Computed values

Q: What does PBEsol give for CoNiO6Zr2 [R3]?
A: The largest spin moment on one atom is 2.516 μB.

Task: estimate the AM05 result for a neutral Hf vacancy in HfO2 [Pca21] (24-atom cell).
Answer: largest spin moment on one atom 0.766 μB

Q: What does PBE give for substitutional C on the N site (CN) (next to 3 Al and 3 Sc) in AlN3ScY [P3m1] (1 in 12) (remark: doubtful)?
A: The largest spin moment on one atom is 0.372 μB.

Q: What does HSE06 give for the (010) surface of MgMnS2 [Cm] (5.5 Å film) (remark: not the ground state)?
A: The largest spin moment on one atom is 4.504 μB.